platinum dialuminide [Fm-3m], vacancy-mediated gallium diffusion, substituting for Al, as a complex with a vacant Al site / RPBE on r2SCAN geometries (remark: not checked against measurements; activation energies built on it missed their lab check) / activation energy for migration in three dimensions 0.91 eV / energy of the highest solute–vacancy exchange transition state above the lowest-energy solute–vacancy pair 0.76 eV
one NO molecule interacting with a free-standing graphene sheet with a ring hexavacancy whose 6 edge atoms are each bonded to one H atom / transition-state theory on HSE06-D3(BJ) on r2SCAN+rVV10 geometries (remark: not checked against measurements; a lower site may be missing; rough, by a factor of ten or more; no tunnelling) / log10(rate/s⁻¹) for single-pore barrier crossing from the gas (p = 1 bar, T = 25 °C) -22.8 / log10(rate/s⁻¹) for single-pore barrier crossing from the gas (p = 1 bar, T = 400 °C) -7.5
amorphous In-Zn oxide (In:Zn = 2:1), O atom (neighbours Zn at 2.10 Å (which has 4 O), In at 2.11 Å (4 O), In at 2.11 Å (6 O), In at 2.32 Å (6 O); 2.59 Å from the defect) at interstitial H (charge -1; as H on metal; nearest metals Zn at 1.9 Å, In at 2.0 Å, Zn at 2.1 Å, Zn at 2.8 Å and In at 3.3 Å) / LAK on r2SCAN geometries (remark: such values missed their lab check; a learned potential made the glass; usually not the lowest form at this charge) / ¹⁷O quadrupole coupling C_Q (eQV_zz/h) 2.30 MHz / quadrupole asymmetry parameter η 0.56
zinc-blende gallium monoarsenide, palladium dopant on a gallium site (Pd_Ga), net spin moment: 2 μB for charge -1, 1 μB for charge -2 / r2SCAN meta-GGA (remark: the spin is unsure) / offset ΔQ of the potential energy curve minima for charge states -1 and -2 2.79 amu^½ Å / largest atom displacement on changing charge state, -1/-2 0.10 Å